crystal, system, functional, remark, lower limit on log10 of the uptake rate on H-terminated Si normalized to that on SiO2 at 250 °C, lower limit on log10 of the uptake rate on H-terminated Si normalized to that on SiO2 at 400 °C, lower limit on log10 of the uptake rate on H-terminated Si normalized to that on SiO2 at 550 °C, "log10 uptake rate ratio (H-terminated Si/SiO2, 250 °C, upper bound)", "log10 uptake rate ratio (H-terminated Si/SiO2, 400 °C, upper bound)", "log10 uptake rate ratio (H-terminated Si/SiO2, 550 °C, upper bound)"
H-terminated Si(100)-(2×1) (one H per dimer atom) vs. a-SiO2 (4.1 OH/nm²), "initial uptake of SnCl4 with no inhibitor, precursor pressure at the surface 10 Pa", transition-state theory on HSE06-D3(BJ)//r2SCAN+rVV10 (no better than guessing on published processes), "r2SCAN+rVV10 missed its lab check on sticking probabilities; first steps on ideal surfaces, not a film's selectivity; one patch of a glass that a learned potential made; the limits are for a further step that takes 1 s or no time; the slab has a lower form; this approach missed its lab check on selectivity; uptake on H-terminated Si may be too low; uptake on SiO2 may be too low", -6.9, -5.2, -5.6, -4.4, -3.3, -2.5